Calculated properties

crystal & functional & minimum adsorbate–surface Ti–N distance [Å] & shortest bond from adsorbate Ti to surface Ti [Å] & minimum adsorbate–surface O–Ti distance [Å] & minimum adsorbate–surface N–Ti distance [Å] & maximum C-C bond length within the adsorbate [Å] & Ti-O bond length of the adsorbed species [Å] \\
\hline
Ti(CH3CH(CH3)OH)(NH)* on N–Ti-terminated TiN(100) & rev-vdW-DF2 & 1.90 & 2.82 & 2.49 & 2.11 & 1.52 & 2.14 \\